We ran PET-OMAD-S (machine-learned potential) on orthorhombic Lu12AsPS8 in Amm2 (remark: doubtful: the cell and its end members may not have kept one structure) and found that its mixing enthalpy with respect to Cmcm Lu6AsS4 and Cmcm Lu6PS4 is 0.320 meV/atom.